Simulation summary

a single Mo adatom on Al(111) with 0.25 ML Sn substituted into the top layer was studied in RPBE (remark: the same calculation in r2SCAN+rVV10 missed its lab check on metal adatoms; the adatom is metastable, as it's lower once it enters or rearranges the surface; the adatom is partly embedded, or the surface buckles under it; the added element's arrangement is assumed), where its energy of adsorption from the free atom (negative for stable adsorption) equals -4.042 eV. Within RPBE, a single Co adatom on Ta(110) with 0.25 ML Pd substituted into the top layer (remark: the same calculation in r2SCAN+rVV10 missed its lab check on metal adatoms; functionals disagree on its spin; the added element's arrangement is assumed) is found to have an energy of adsorption from the free atom (negative for stable adsorption) of -3.931 eV. an individual B atom on the (211) surface of Mo was studied in r²SCAN+rVV10 (remark: not checked against measurements; the slab's magnetism may be an artefact), where its energy of adsorption from the free atom (negative for stable adsorption) equals -6.427 eV. Within RPBE, a single Co adatom on Co(0001) with Pt in a quarter of its top layer (remark: the same calculation in r2SCAN+rVV10 missed its lab check on metal adatoms; the added element's arrangement is assumed) is found to have an energy of adsorption from the free atom (negative for stable adsorption) of -3.317 eV. a single Ti adatom on graphene under 1.5% of biaxial tension was studied in rev-vdW-DF2 (remark: the same calculation in r2SCAN+rVV10 missed its lab check on metal adatoms; a closer site of lower spin may have been missed), where its energy of adsorption from the free atom (negative for stable adsorption) equals -1.932 eV. Within PBEsol, a lone S adatom on bare wurtzite ZnO(10-10) (remark: not checked against measurements) is found to have an energy of adsorption from the free atom (negative for stable adsorption) of -2.701 eV. Au/Cu(100) (single adatom, 3% biaxial tensile strain) was studied in r²SCAN+rVV10 (remark: this method missed its lab check on metal adatoms), where its energy of adsorption from the free atom (negative for stable adsorption) equals -3.845 eV.